rev-vdW-DF2 run on Ti on Mo's site beside an adatom of H in free-standing monolayer 2H-MoS2 (remark: the same atoms are lower as another defect; a lower bound, as the guest's own compounds aren't counted; not checked against measurements) finished: defect formation energy (DFE) at q = 0, Mo-rich, with Ti relative to hcp Ti and H relative to H2 gas = 0.12 eV, defect formation energy (DFE) at q = 0, S-rich, with Ti relative to hcp Ti and H relative to H2 gas = -2.56 eV
DFT-HSE06 run on S adatom on free-standing monolayer 2H-WSe2 (remark: the same atoms are lower as another defect; not checked against measurements) finished: neutral formation energy referenced to α-S = 1.49 eV
rev-vdW-DF2 run on Mn on W's site beside a vacancy of S in free-standing monolayer 2H-WS2 (remark: its spin or shape changed in this method; not checked against measurements) finished: formation energy when neutral (from α-Mn, bcc W and α-S) = 3.84 eV